(100) ordered Sn0.5Si0.5 surface (Pmma, no. 51), hydrogen-terminated film, 6.4 Å thick by PBEsol => density of states within about 0.2 eV of the Fermi energy 0.043 states/eV per atom
HfTa2C3 (Immm), Si substituting for C (site 1 of 2), under -1.5% of biaxial strain in the (001) plane ({110} on the underlying cubic axes), 1 in 15 by PBE => density of states within about 0.4 eV of the Fermi energy 0.270 states/eV per atom
Ta2NbP3 (C2, no. 5), W-for-Ta substitution (W_{Ta}) (site 1 of 2), 1/10 substitution by r2SCAN => density of states within about 0.4 eV of the Fermi energy 0.182 states/eV per atom
zinc-blende CdTe (F-43m), (110) surface, 9.4 Å film by PBE0@PBE => theoretical band gap 2.7 eV [lab value: bulk CdTe (cubic, F-43m): band gap = 1.45 eV]
4H-CdI2 (P63mc), sheet, 1 layer by PBE+D3(BJ) => hole effective mass (harmonic mean over directions) 0.747 mₑ
PtCdSb3 (I4mm, no. 107), isolated sheet, 2-layer slab by r2SCAN => density of states within about 0.2 eV of the Fermi energy 0.455 states/eV per atom
SnSSe (P3m1, no. 156) by PBE+D3 => formation energy -0.4 eV atom⁻¹
YFeNiPt3 (P-6m2, no. 187) by r2SCAN (remark: doubtful: it includes the strain energy of another functional's geometry) => alloy formation enthalpy from the P-6m2 parent compounds YFeNi4 and YFePt4 -85.63 meV per atom
(11-20) BaAu2 surface (P6/mmm, no. 191), 12.0 Å thick film by PBE+D3(BJ) (remark: doubtful) => density of states within about 0.2 eV of the Fermi energy 0.270 states/eV per atom
ScSb3Se2Te4 (Pm, no. 6) by PET-MAD-S 1.6+D3(BJ) (machine-learned potential) => isotropic shear modulus μ (Hill approximation) 17.55 GPa, VRH-averaged elastic modulus E 43.23 GPa, νH 0.232
(001) Ru2Al3 surface (I4/mmm, no. 139), 7.1 Å thick film by optB86b-vdW (remark: doubtful) => density of states within about 0.2 eV of the Fermi energy 0.222 states/eV per atom
InAlO3 (R3m, no. 160), N-for-O substitution (N_{O}) (site 1 of 3), doped with 8.33% nitrogen by LDA => total magnetic moment per cell 1 μB, maximum local spin moment 0.584 μB
HfZrNi2Sn2 (R3m, no. 160) by PBE => elastic stiffness constant C13 77.73 GPa, elastic stiffness constant C33 217.8 GPa, elastic stiffness constant C44 78.72 GPa
(100) HfNi2Si2 surface (I4/mmm, no. 139), 7.4 Å thick film by WC => density of states within about 0.2 eV of the Fermi energy 0.819 states/eV per atom
(010) In2GaAlP4 surface (Cm, no. 8), 10.0 Å thick film by HSE06 => theoretical band gap 1.8 eV [lab value: bulk Al0.25Ga0.25In0.5P (alloy, F-43m): band gap = 2.25 eV (disordered alloy, at direct-indirect crossover composition)]
filled skutterudite LaFe4P12, neutral vacant Fe site (Va_{Fe}), 34-atom supercell, referenced to the pure elements by LDA (remark: doubtful: it includes the strain energy of another functional's geometry) => defect formation energy 4.2 eV
Li3AlGa2S6 (C2, no. 5), isolated sheet, thickness 1 layer by PBE+D3 (remark: doubtful: it includes the strain energy of another functional's geometry) => formation energy -0.9 eV atom⁻¹
(110) B2 MgAu surface (Pm-3m, no. 221), 4.7 Å thick film by PBEsol => density of states within about 0.2 eV of the Fermi energy 0.491 states/eV per atom
FePd (P6_3/mmc, no. 194) by MACE-MPA-0 (machine-learned potential) => elastic stiffness constant C44 48.19 GPa, νH 0.333, longitudinal acoustic velocity (polycrystalline average) 5.082 km/s, transverse wave speed cT in a polycrystalline solid 2.541 km/s, θD^el 351.2 K
(110) InGaAlP3 surface (C222_1, no. 20), 5.3 Å thick film by SevenNet-l3i5 (machine-learned potential) => surface energy σ 0.8 J/m^2
InGa2AlP4 (Pm, no. 6) by LDA => alloy formation enthalpy from the Amm2 parent compounds Ga3AlP4 and In3AlP4 17.44 meV per atom
NbWSe4 (Pmn21), sheet, 2 layers by PBE+D3(BJ) => cleavage energy 0.7 J/m^2
Ga5AlSb6 (P3m1), neutral Sb vacancy (site 1 of 6), 36-atom cell, from the pure elements by PBE+D4 (remark: doubtful: it includes the strain energy of another functional's geometry) => defect formation energy 3.0 eV
(11-20) In4GaAs2Sb3 surface (R3m, no. 160), 4.4 Å thick film by PBE => ionization potential 4.8 eV